An O atom (bonded to 3 In; to 3 In and 1 Zn without the defect; 3.94 Å from the defect) at an O vacancy (charge +2; the missing O was bonded to 3 In and 1 Zn; nearest metals Zn at 2.1 Å, In at 2.4 Å, In at 2.5 Å, In at 3.0 Å and Zn at 3.7 Å) in amorphous In-Zn oxide (In:Zn = 2:1) was studied in HSE06 on r2SCAN geometries (remark: such values missed their lab check; a learned potential made the glass; includes a lasting rearrangement of the glass), where its ¹⁷O quadrupolar coupling constant C_Q equals 4.67 MHz.

Within HSE06 on r2SCAN geometries, an O atom (bonded to 1 In and 3 Zn; 2.79 Å from the defect) at interstitial H (charge -1; as H on metal; nearest metals Zn at 1.7 Å, Zn at 1.9 Å, Zn at 2.5 Å, Zn at 2.8 Å and Zn at 3.1 Å) in a-In–Ga–Zn–O with cation ratio In:Ga:Zn = 2:1:3 (remark: such values missed their lab check; a learned potential made the glass; usually not the lowest form at this charge; includes a lasting rearrangement of the glass) is found to have a ¹⁷O quadrupolar coupling constant C_Q of 3.23 MHz.

An O atom (bonded to 4 In at 2.11 to 2.21 Å) in amorphous In2O3 (pristine, quenched model 5) was studied in HSE06 on r2SCAN geometries (remark: such values missed their lab check; a learned potential made the glass), where its ¹⁷O quadrupolar coupling constant C_Q equals -1.68 MHz.

Within HSE06 on r2SCAN geometries, an O atom (bonded to 3 In and 1 Zn; 2.46 Å from the defect) at interstitial H (charge +1; as a hydroxyl; nearest metals Zn at 2.5 Å, In at 2.6 Å, Zn at 2.6 Å, Zn at 2.6 Å and In at 3.0 Å) in amorphous In-Zn-O with In:Zn = 1:2 (remark: such values missed their lab check; a learned potential made the glass; includes a lasting rearrangement of the glass) is found to have a ¹⁷O quadrupolar coupling constant C_Q of -3.16 MHz.

An O atom (bonded to 1 In and 2 Ga; 3.74 Å from the defect) at interstitial H (charge -1; as a hydroxyl; nearest metals Ga at 2.4 Å, Ga at 2.7 Å, In at 2.7 Å, Ga at 2.8 Å and In at 3.2 Å) in amorphous In-Ga-O with In:Ga = 1:5 was studied in HSE06 on r2SCAN geometries (remark: such values missed their lab check; a learned potential made the glass; it may ionize in a larger cell; metals trap two of the electrons, and in HSE06 such forms are almost never as stable as charge +1), where its ¹⁷O quadrupolar coupling constant C_Q equals 6.19 MHz.

An O atom (bonded to 2 In, 1 Ga and 1 Zn at 1.90 to 2.33 Å) in amorphous In-Ga-Zn oxide (In:Ga:Zn = 3:1:1) (defect-free, quenched sample 8) was studied in HSE06 on r2SCAN geometries (remark: such values missed their lab check; a learned potential made the glass), where its ¹⁷O quadrupolar coupling constant C_Q equals 3.06 MHz.

An O atom (bonded to 1 In and 2 Ga; 3.32 Å from the defect) at interstitial H (charge +1; as a hydroxyl; nearest metals Ga at 2.3 Å, Ga at 2.5 Å, Ga at 2.6 Å, In at 2.8 Å and In at 2.9 Å) in amorphous In-Ga oxide (In:Ga = 1:2) was studied in LAK on r2SCAN geometries (remark: such values missed their lab check; a learned potential made the glass), where its ¹⁷O quadrupolar coupling constant C_Q equals 5.55 MHz.

Within LAK on r2SCAN geometries, an O atom (bonded to 3 Ga; 3.17 Å from the defect) at an O vacancy holding two H (charge +2; as one H on metal and a hydroxyl; the missing O was bonded to 2 Ga and 1 Zn; nearest metals Ga at 1.9 Å, Ga at 2.2 Å, Zn at 2.6 Å, Ga at 3.0 Å and Ga at 3.6 Å) in amorphous In-Ga-Zn oxide (In:Ga:Zn = 1:4:1) (remark: such values missed their lab check; a learned potential made the glass) is found to have a ¹⁷O quadrupolar coupling constant C_Q of 4.45 MHz.

An O atom (bonded to 3 Ga; 2.61 Å from the defect) at an O vacancy holding one H (charge -1; as H on metal; the missing O was bonded to 1 Ga and 2 Zn; nearest metals Zn at 1.5 Å, Ga at 1.6 Å, Zn at 1.9 Å, Ga at 3.2 Å and Zn at 3.2 Å) in amorphous Ga-Zn-O with Ga:Zn = 1:2 was studied in LAK on r2SCAN geometries (remark: such values missed their lab check; a learned potential made the glass; metals trap two of the electrons, and in HSE06 such forms are almost never as stable as charge +1), where its ¹⁷O quadrupolar coupling constant C_Q equals 4.76 MHz.

An O atom (bonded to 1 Ga and 2 Zn; 3.90 Å from the defect) at an O vacancy holding one H (charge -1; as H on metal; the missing O was bonded to 2 Ga and 2 Zn; nearest metals Ga at 1.8 Å, Zn at 2.1 Å, Zn at 2.1 Å, Ga at 2.4 Å and Ga at 3.3 Å) in amorphous Ga-Zn oxide (Ga:Zn = 2:1) was studied in LAK on r2SCAN geometries (remark: such values missed their lab check; a learned potential made the glass; metals trap two of the electrons; includes a lasting rearrangement of the glass), where its ¹⁷O quadrupolar coupling constant C_Q equals -4.12 MHz.

An O atom (neighbours Ga at 1.81 Å (which has 4 O), In at 2.19 Å (5 O), In at 2.37 Å (7 O); 2.48 Å from the defect) at an O vacancy holding two H (charge 0; as two H on metals; the missing O was bonded to 2 In and 2 Ga; nearest metals Ga at 1.8 Å, In at 2.3 Å, Ga at 2.5 Å, In at 2.6 Å and Ga at 3.5 Å) in amorphous In-Ga-O with In:Ga = 3:1 was studied in r²SCAN (remark: such values missed their lab check; a learned potential made the glass; the sign means little, as η is near 1), where its ¹⁷O quadrupolar coupling constant C_Q equals 5.43 MHz and its quadrupole asymmetry parameter η equals 0.90.

An O atom (bonded to 2 Ga and 1 Zn; 3.24 Å from the defect) at interstitial H (charge +1; as a hydroxyl; nearest metals Ga at 2.4 Å, Ga at 2.5 Å, Ga at 2.6 Å, Zn at 2.9 Å and Zn at 3.1 Å) in amorphous Ga-Zn-O with Ga:Zn = 1:1 was studied in HSE06 on r2SCAN geometries (remark: such values missed their lab check; a learned potential made the glass; includes a lasting rearrangement of the glass), where its ¹⁷O quadrupolar coupling constant C_Q equals 5.60 MHz.

Within r²SCAN, an O atom (bonded to 3 Ga at 1.86 to 1.93 Å) in amorphous Ga-Zn-O with Ga:Zn = 5:1 (pristine, quenched model 3) (remark: such values missed their lab check; a learned potential made the glass) is found to have a ¹⁷O quadrupolar coupling constant C_Q of 5.70 MHz and a quadrupole asymmetry parameter η of 0.22.

An O atom (bonded to 1 In and 2 Ga; 3.32 Å from the defect) at interstitial H (charge -1; as a hydroxyl; nearest metals Ga at 2.6 Å, In at 2.7 Å, In at 2.7 Å, In at 2.8 Å and Ga at 3.0 Å) in amorphous In-Ga oxide (In:Ga = 2:1) was studied in LAK on r2SCAN geometries (remark: such values missed their lab check; a learned potential made the glass; it may ionize in a larger cell; metals trap two of the electrons, and in HSE06 such forms are almost never as stable as charge +1), where its ¹⁷O quadrupolar coupling constant C_Q equals 5.74 MHz.

An O atom (bonded to 2 In and 1 Ga at 1.80 to 2.16 Å) in amorphous In-Ga-O with In:Ga = 1:1 (pristine, quenched model 5) was studied in HSE06 on r2SCAN geometries (remark: such values missed their lab check; a learned potential made the glass), where its ¹⁷O quadrupolar coupling constant C_Q equals 5.61 MHz.

Within LAK on r2SCAN geometries, an O atom (bonded to 1 In and 2 Zn; 2.92 Å from the defect) at an O vacancy (charge +2; the missing O was bonded to 2 In and 1 Ga; nearest metals In at 2.3 Å, Ga at 2.6 Å, In at 2.8 Å, Zn at 3.0 Å and In at 3.8 Å) in amorphous In-Ga-Zn oxide (In:Ga:Zn = 4:1:1) (remark: such values missed their lab check; a learned potential made the glass) is found to have a ¹⁷O quadrupolar coupling constant C_Q of 4.54 MHz.

Within HSE06 on r2SCAN geometries, an O atom (bonded to 4 In; 3.57 Å from the defect) at interstitial H (charge -1; as a hydroxyl; nearest metals In at 2.4 Å, Zn at 2.5 Å, In at 2.7 Å, In at 2.9 Å and In at 2.9 Å) in amorphous In-Zn-O with In:Zn = 5:1 (remark: such values missed their lab check; a learned potential made the glass; it may ionize in a larger cell; metals trap two of the electrons, and in HSE06 such forms are almost never as stable as charge +1) is found to have a ¹⁷O quadrupolar coupling constant C_Q of -2.25 MHz.

Within LAK on r2SCAN geometries, an O atom (bonded to 2 In and 2 Zn; 2.91 Å from the defect) at an O vacancy holding one H (charge -1; as H on metal; the missing O was bonded to 4 In; nearest metals In at 1.5 Å, In at 2.1 Å, In at 2.2 Å, In at 2.5 Å and Zn at 3.7 Å) in amorphous In-Ga-Zn oxide (In:Ga:Zn = 5:1:6) (remark: such values missed their lab check; a learned potential made the glass; it may ionize in a larger cell; metals trap two of the electrons, and in HSE06 such forms are almost never as stable as charge +1) is found to have a ¹⁷O quadrupolar coupling constant C_Q of -2.82 MHz.

An O atom (bonded to 1 Ga and 3 Zn at 1.82 to 2.11 Å) in a-InGaZnO4 obtained at a quenching rate of 3 K ps⁻¹ (pristine, quenched model 6) was studied in HSE06 on r2SCAN geometries (remark: such values missed their lab check; a learned potential made the glass; the sign means little, as η is near 1), where its ¹⁷O quadrupolar coupling constant C_Q equals -2.56 MHz.

Within LAK on r2SCAN geometries, an O atom (bonded to 2 Ga and 1 Zn; 3.31 Å from the defect) at an O vacancy (charge +2; the missing O was bonded to 2 Ga and 1 Zn; nearest metals Zn at 2.2 Å, In at 2.5 Å, Ga at 2.7 Å, Ga at 3.0 Å and Zn at 3.2 Å) in a-In–Ga–Zn–O with cation ratio In:Ga:Zn = 2:3:1 (remark: such values missed their lab check; a learned potential made the glass) is found to have a ¹⁷O quadrupolar coupling constant C_Q of 5.36 MHz.

An O atom (bonded to 1 In and 3 Zn; 3.52 Å from the defect) at an O vacancy holding one H (charge -1; as H on metal; the missing O was bonded to 1 In and 3 Zn; nearest metals Zn at 1.9 Å, Zn at 2.0 Å, Zn at 2.1 Å, In at 2.6 Å and Zn at 3.1 Å) in amorphous In-Zn oxide (In:Zn = 1:5) was studied in r²SCAN (remark: such values missed their lab check; a learned potential made the glass; metals trap two of the electrons, and in HSE06 such forms are almost never as stable as charge +1), where its ¹⁷O quadrupolar coupling constant C_Q equals -3.21 MHz and its quadrupole asymmetry parameter η equals 0.89.

Within r²SCAN, an O atom (bonded to 2 Ga and 1 Zn at 1.84 to 1.96 Å) in amorphous In-Ga-Zn oxide (In:Ga:Zn = 1:1:4) (defect-free, quenched sample 5) (remark: such values missed their lab check; a learned potential made the glass) is found to have a ¹⁷O quadrupolar coupling constant C_Q of 4.64 MHz and a quadrupole asymmetry parameter η of 0.61.

Within r²SCAN, an O atom (of a hydroxyl; neighbours Ga at 1.99 Å (which has 5 O), In at 2.25 Å (6 O), In at 2.28 Å (6 O); H at 1.008 Å; 1.01 Å from the defect) at interstitial H (charge +1; as a hydroxyl; nearest metals In at 2.6 Å, In at 2.6 Å, Ga at 2.6 Å, Ga at 2.7 Å and In at 3.0 Å) in a-In–Ga–Zn–O with cation ratio In:Ga:Zn = 3:2:1 (remark: such values missed their lab check; a learned potential made the glass) is found to have a ¹⁷O quadrupolar coupling constant C_Q of -4.21 MHz and a quadrupole asymmetry parameter η of 0.74.

An O atom (bonded to 3 Ga and 1 Zn at 1.87 to 2.28 Å) in a-In–Ga–Zn–O with cation ratio In:Ga:Zn = 1:2:1 (pristine, quenched model 7) was studied in r²SCAN (remark: such values missed their lab check; a learned potential made the glass), where its ¹⁷O quadrupolar coupling constant C_Q equals 3.18 MHz and its quadrupole asymmetry parameter η equals 0.55.

An O atom (bonded to 1 In and 3 Zn; 2.50 Å from the defect) at an O vacancy holding one H (charge -1; as H on metal; the missing O was bonded to 1 In, 1 Ga and 1 Zn; nearest metals Zn at 1.5 Å, Ga at 1.8 Å, In at 2.0 Å, Ga at 2.7 Å and Zn at 3.5 Å) in a-In–Ga–Zn–O with cation ratio In:Ga:Zn = 2:1:1 was studied in LAK on r2SCAN geometries (remark: such values missed their lab check; a learned potential made the glass; the structure isn't a minimum in HSE06; it may ionize in a larger cell; metals trap two of the electrons, and in HSE06 such forms are almost never as stable as charge +1), where its ¹⁷O quadrupolar coupling constant C_Q equals -2.40 MHz.

Within HSE06 on r2SCAN geometries, an O atom (bonded to 1 Ga and 3 Zn at 1.88 to 2.12 Å) in amorphous Ga-Zn oxide (Ga:Zn = 1:5) (defect-free, quenched sample 3) (remark: such values missed their lab check; a learned potential made the glass; the sign means little, as η is near 1) is found to have a ¹⁷O quadrupolar coupling constant C_Q of 2.69 MHz.